Computed values

SnY<sub>4</sub>SbS<sub>2</sub> (space group P2/m), (010)-plane biaxial strain: -2.4% | r2SCAN meta-GGA | lattice parameter a 7.035 Å | lattice parameter b 4.244 Å | lattice constant c 7.062 Å | density ρ 5.516 g cm⁻³ | average nearest-neighbor distance ⟨d<sub>NN</sub>⟩ 2.838 Å | shortest S–neighbor distance in the first coordination shell 2.787 Å
Ba2SnBi5 (space group I4mm) | DFT (PBEsol) | lowest optical-branch frequency at the BZ center (negative for an imaginary mode) 31.27 cm^-1
IrRbAsO<sub>6</sub> (space group P312) | r2SCAN meta-GGA | lattice parameter a 5.044 Å | lattice constant c 6.383 Å | density ρ 5.298 g cm⁻³ | average nearest-neighbor distance ⟨d<sub>NN</sub>⟩ 1.974 Å
LiNbO3-type SnZnO<sub>3</sub> | HSE06 hybrid DFT | calculated band gap 3.15 eV [experiment: band gap 3.4 eV]
Mg3La3IrPd2 (space group P-62m) | r2SCAN+rVV10 | electronic density of states near the Fermi level (within about 0.2 eV) 0.652 states/eV per atom
fluorite-type SnO<sub>2</sub> (space group Fm-3m) | r2SCAN+D3(BJ) | calculated E<sub>g</sub> (direct) 2.313 eV [experiment: SnO2 (P42/mnm): band gap 3.47 eV (298 K)]
Al<sub>4</sub>HfC<sub>5</sub> (space group R-3m) | SevenNet-l3i5 (machine-learned potential) | bulk modulus B 182 GPa
Co<sub>2</sub>NbTi<sub>3</sub> (space group P4/mmm) | PET-OMat-S (machine-learned potential) | lowest optical-branch frequency at the BZ center (negative for an imaginary mode) 95.13 cm^-1